## NbZrC2 (#166), W at the Nb position (WNb), 1 in 7
vdW-DF-cx results
density of states within about 0.4 eV of the Fermi level: 0.309 states/eV per atom

## Ta7ZrC8 (#139), neutral missing Ta atom (VTa) (site 3 of 3), 32-atom cell
DFT-PBEsol results
density of states within about 0.4 eV of the Fermi level: 0.256 states/eV per atom

## NiMnP (#189), Cu at the Ni position (CuNi), 16.7% Cu
DFT-PBEsol results
density of states within about 0.4 eV of the Fermi level: 0.653 states/eV per atom
net spin moment of the cell: 12.41 μB
largest spin moment on one atom: 2.055 μB

## Si2CGe (#156)
DFT-r2SCAN results
density of states within about 0.4 eV of the Fermi level: 0.159 states/eV per atom

## In2Ga3Sb5 (#160), Ge at the Sb position (GeSb) (site 5 of 5), 5% Ge
DFT-PBEsol results
density of states within about 0.4 eV of the Fermi level: 0.108 states/eV per atom

## SnNiAg2 (#129), neutral missing Ag atom (VAg) (13-fold site), 32-atom cell
DFT-r2SCAN results
density of states within about 0.4 eV of the Fermi level: 0.455 states/eV per atom

## TaWS4 (P-6m2), Cl substituting for S (next to 3 Ta), 1 in 16
PBE+D3(BJ) results
density of states within about 0.4 eV of the Fermi level: 0.248 states/eV per atom

## Ti5Si3C (#193), neutral Si-on-C antisite (SiC), 36-atom cell
DFT-PBEsol results
density of states within about 0.4 eV of the Fermi level: 0.558 states/eV per atom

## Y4P3S (#221)
DFT-PBE results
density of states within about 0.4 eV of the Fermi level: 0.203 states/eV per atom
shear modulus (Hill average): 61.31 GPa
Young's modulus (Hill average): 149.7 GPa
highest zone-centre vibration of the computed cell: 287.2 cm⁻¹
energy of mixing from YS and YP in the Fm-3m structure: -61.15 meV/atom

## SnGe3 (P3m1), neutral Ge interstitial, 36-atom cell
revTPSS results
density of states within about 0.4 eV of the Fermi level: 0.169 states/eV per atom

## In2NAs (#160)
DFT-PBEsol results
density of states within about 0.4 eV of the Fermi level: 0.191 states/eV per atom

## GaInPSb (#8)
DFT-PBEsol results
density of states within about 0.4 eV of the Fermi level: 0.097 states/eV per atom
highest zone-centre vibration of the computed cell: 315.3 cm⁻¹